Computed values

We ran r²SCAN+rVV10 on LaP3O9·3H2O (P-6) and found that its E_f is -2.1 eV/atom.